DFT results

[r²SCAN+rVV10] LiHgPO4 (#113): gravimetric heat capacity at constant volume (298 K) = 0.395 kJ/(kg K)
[r²SCAN] half-Heusler TbNiSb: gravimetric heat capacity at constant volume (298 K) = 0.212 kJ/(kg K)
[r²SCAN] Na2TeO3 (#14): gravimetric heat capacity at constant volume (298 K) = 0.561 kJ/(kg K)
[r²SCAN] spinel MnSc2S4: gravimetric heat capacity at constant volume (298 K) = 0.576 kJ/(kg K)
[r²SCAN] strontium sulfoapatite (Sr10(PO4)6S): gravimetric heat capacity at constant volume (298 K) = 0.495 kJ/(kg K)
[r²SCAN] SrZnO2 (strontium zinc oxide) (#166): gravimetric heat capacity at constant volume (298 K) = 0.450 kJ/(kg K)
[r²SCAN] LiGaAs2O7 (C2): gravimetric heat capacity at constant volume (298 K) = 0.579 kJ/(kg K)
[r²SCAN+U] chrysoberyl-type BeCr2O4: gravimetric heat capacity at constant volume (298 K) = 0.635 kJ/(kg K)